Calculated properties

SrSiF6 (R-3) by DFT (LDA) → V/N 13 Å^3/atom
YFeB (P4/nmm, no. 129) by r2SCAN+SOC → magnetic moment 0.4 μB/atom
monoclinic BaCaGeS4 (P21/m), -1% uniaxial strain parallel to [100] by hybrid DFT (HSE06) → calculated minimum direct band gap 3.732 eV
HfRh (Pmma, no. 51) by DFT-PBEsol → DOS near E$_{F}$ (about ±0.4 eV) 0.831 states/eV per atom, maximum phonon frequency at Γ (simulation cell) 163.4 cm-1
Cu2ZnGeS2Te2 (C2), -1.2% biaxial strain in the (001) plane by DFT (r2SCAN) → V/N 22 Å^3/atom
CaIn2O4 (R-3m) by r2SCAN+rVV10 → formation enthalpy -2.2 eV/atom
Mo$_{3}$Ni$_{2}$AgAl$_{15}$ (Cm, no. 8) by DFT-PBEsol → DOS near E$_{F}$ (about ±0.4 eV) 0.501 states/eV per atom
Mn$_{6}$CO$_{2}$ (P$\bar{3}$1m, no. 162), at 10 GPa by hybrid DFT (HSE06) (remark: doubtful) → V/N 12 Å^3/atom
CdHg$_{3}$STe$_{3}$ (Amm2, no. 38), +1% biaxial strain in the (001) plane by DFT-PBEsol → E(ε) − E(0) 0.716 meV atom⁻¹, mean biaxial stress (tension positive) 0.356 GPa
NbAgGe$_{2}$ (P4/nmm, no. 129) by DFT (r2SCAN) → DOS near E$_{F}$ (about ±0.2 eV) 0.315 states/eV per atom, arithmetic mean of the Voigt and Reuss shear moduli 63.68 GPa, aggregate Young's modulus Y (VRH) 165.1 GPa, stiffness matrix element C11 219.9 GPa, stiffness matrix element C12 138.2 GPa, stiffness matrix element C13 83.64 GPa
CaLaAuZn (F$\bar{4}$3m, no. 216) by PET-OMAD-S (machine-learned potential) → V/N 24 Å^3/atom
Ni$_{4}$S (P$\bar{4}$2$_{1}$c, no. 114) by DFT-PBEsol → bulk modulus B$_{0}$ 207 GPa